At the HSE06 level, interstitial H near the SiO2/4H-SiC interfaces on both polar faces (1.5 Å into the amorphous SiO2 from interface 2, the C face, (000-1), of 4H-SiC against SiO2, bonded to 2 O at charge +1, bonded to 1 O at charge -1) (remark: one site in one model; a metastable level; the H stays a proton, with its electrons on the stack's own atoms; this method missed its lab check) shows an ε(+1/0) − E_VBM, 4H-SiC of 2.17 eV, an energy of the 4H-SiC CBM above the +1/0 transition level of 0.96 eV, a (+1/0) charge transition level above the a-SiO2 VBM of 4.46 eV and a conduction band minimum of amorphous SiO2 minus the (+1/0) charge transition level of 3.01 eV.